Simulation summary

an isolated pair of neutral B and La atoms (lowest electronic state found, relative to the separate atoms) was studied in scalar-relativistic r2SCAN (remark: not checked against measurements; r2SCAN's free La atom has a configuration that isn't the lowest in CCSD(T)), where its interatomic potential at 0.8 Å equals 132.3 eV, its interatomic potential at 0.9 Å equals 85.21 eV, its interatomic potential at 1 Å equals 54.17 eV, its interatomic potential at 1.1 Å equals 33.52 eV, its interatomic potential at 1.2 Å equals 20.13 eV and its interatomic potential at 1.3 Å equals 11.69 eV.
Within transition-state theory on RPBE//r2SCAN+rVV10, the reaction SiH3(g) + H* → SiH4(g) (abstraction by a radical) at a surface C atom on H-covered 4H-SiC(000-1) (0.98 nm² cell) (remark: r2SCAN+rVV10 missed its lab check on barriers) is found to have a log10 of the number of barrier crossings per second per free site from the gas at 1 Torr and 1100 °C of 2.4, a log10 of the number of barrier crossings per second per free site from the gas at 1 Torr and 1350 °C of 2.8 and a log10 of the number of barrier crossings per second per free site from the gas at 1 Torr and 1600 °C of 3.2.
gaseous BCl2(OSiH3)⁻ (doublet, anion of: dichloro(siloxy)borane) was studied in ωB97X-D3(BJ) (remark: the ion is at best metastable), where its zero-point energy E_ZP equals 0.954 eV, its harmonic frequency of the softest vibrational mode equals 41 cm^-1 and its highest harmonic vibrational frequency equals 2216 cm^-1.
An O atom (bonded to 4 Zn; 3.22 Å from the defect) at an O vacancy (charge +2; the missing O was bonded to 1 In and 2 Zn; nearest metals Zn at 2.2 Å, In at 2.6 Å, Zn at 2.9 Å, Zn at 3.2 Å and In at 3.2 Å) in amorphous In-Ga-Zn oxide (In:Ga:Zn = 3:1:2) was studied in HSE06 on r2SCAN geometries (remark: such values missed their lab check; a learned potential made the glass), where its ¹⁷O C_Q equals -1.27 MHz.